## Ti3CN2 [Immm], (001) surface, 4.5 Å film
DFT-PBE results
average nearest-neighbour interatomic distance: 2.083 Å
extent of the slab's atomic coordinates along the surface normal: 2.971 Å
smallest interatomic separation: 2.047 Å

## monoclinic S6 Sn2 Zr1 [C2/m, No. 12], isolated sheet, 2 layers thick
HSE06@PBE results
valence band maximum below the vacuum level: 7.20 eV

## trigonal chromium(III) chloride [P3_212, No. 153], isolated sheet, 1 layer thick
DFT (LDA) results
conduction band minimum below the vacuum level: 4.98 eV

## rhombohedral Ag1 Cr1 Te2 [R3m, No. 160], neutral vacancy on the tellurium sublattice (VTe) (4-fold site), 28-atom supercell
DFT-r2SCAN results
total spin moment ms of the cell: 23 Bohr magnetons
maximum site-projected spin moment: 3.525 Bohr magnetons

## 2H-tin disulfide [P-3m1, No. 164], isolated sheet, 1 layer thick
HSE06@PBE results
conduction band minimum below the vacuum level: 4.94 eV
observed: SnS2 (P-3m1): electron affinity 4.16 eV (single crystal, 300 K, slight surface contamination, possible band bending, XPS and IPES)

## rhombohedral Al1 In1 O3 (11-20) surface [R3c, No. 161], t_film = 7.7 Å
DFT-r2SCAN results
computed Eg^dir: 2.328 eV

## monoclinic HfO2 [P21/c], (001) surface, 10.3 Å film
PW91 results
remark: doubtful: it includes the strain energy of another functional's geometry
surface formation energy: 1.44 J m-2

## cubic strontium fluoride [Fm-3m, No. 225]
DFT-r2SCAN results
E_f: -4.24 eV per atom
observed: formation enthalpy -1217.7 kJ/mol (298 K)